At the r2SCAN+rVV10 level, Nb5W4Cr (P4/mmm) shows a formation energy from the elements of 0.0 eV/atom.

According to PBEsol, Na6CrS4 (P63mc) (FM spin arrangement) has a formation energy from the elements of -0.9 eV/atom.

According to r²SCAN, SrPdSe (I41md) has a formation energy from the elements of -1.3 eV/atom.

According to LDA, IrPtAg2Al4 (P4mm) (remark: doubtful: it includes the strain energy of another functional's geometry) has a formation energy from the elements of -0.5 eV/atom.

According to PET-OMat-S+D3(BJ) (machine-learned potential), Ca4BiTe2Br (P2) has a formation energy from the elements of -1.5 eV/atom.

At the PET-OMat-S (machine-learned potential) level, Hf4S2Se5Te (P3m1) (remark: doubtful: it includes the strain energy of another functional's geometry) shows a formation energy from the elements of -1.3 eV/atom.

According to PBEsol, Fe4CoMn4 (I4/mmm) has a formation energy from the elements of 0.0 eV/atom.

At the r²SCAN level, KNaCu2C4 (P4/mmm) shows a formation energy from the elements of 0.2 eV/atom.